[r2SCAN+rVV10] C2H4O2N2 in #14: D_calc = 1.68 g/cm3, energy above the lowest-energy combination of other phases = 459 meV/atom, E_coh = 4.23 eV/atom
[DFT-r2SCAN] AlTcZr2 in #225: E_f = -0.42 eV/atom
[PBE0] Pb8Ge7VF48 in #2: D_calc = 4.93 g/cm3, energy above the lowest-energy combination of other phases = -1 meV/atom
[DFT-r2SCAN] α-Ta2C in #164: G = 149 GPa, modulus of elasticity = 378 GPa
[DFT-r2SCAN] AlZn2Ag2 (20-1) surface in #15 (remark: on (20−1), nearest to Al): ΔE‡_diss from CO2(g) (r²SCAN) = 0.469 eV
[DFT-HSE06] Rb2Zn3O4 in C2/c: calculated Eg^dir = 3.14 eV, calculated energy gap including spin-orbit interaction = 3.14 eV
[DFT-r2SCAN] GaPd2La (101) surface in #62 (remark: on (101), with the saddle 0.66 eV below the gas): ΔE‡_diss from H2S(g) (r²SCAN) = 0.00 eV
[DFT-r2SCAN] Ba2SiTe4 in #11: optical dielectric constant calculated with r2SCAN = 6.89
[DFT-r2SCAN] CaSr3S4 in #65: net spin moment = 0.00 μ_B/atom
[r2SCANh] α-MnMoO4 in C2/m: net spin moment = 0.00 μ_B/atom
[DFT-r2SCAN] PdNi2 (031) surface in #71: specific surface energy = 1.73 J/m^2
[DFT-r2SCAN] Ti2TaMo2 in R-3m (remark: the magnetic order is undecided): largest local moment = 0.10 μB, volume magnetization μ0M = 0.04 T, absolute spin polarisation at the Fermi level = 3 %, magnetic energy difference ΔE = E_other − EFM (lowest-energy other order) = 0.0 meV per magnetic atom